Formula; System; Theory; Effective coordination number of Si; Average bond length of Si [Å]; Effective coordination number of Zr; Average bond length of Zr [Å]; Effective coordination number of Hf; Average bond length of Hf [Å]
polar Pca2₁ phase of Hf0.25Zr0.75O2 with 3.12 cat.% Si; zero pressure, one Zr24Hf7SiO64 SQS; r²SCAN+rVV10; 5.1; 1.805; 6.6; 2.140; 6.6; 2.122